## Sr2ScReO6 (Fm-3m, cubic), +2.25% (001) biaxial strain, out-of-plane dimension fixed
DFT (r2SCAN) results
DOS near E_F (about ±0.2 eV): 0.292 states/eV per atom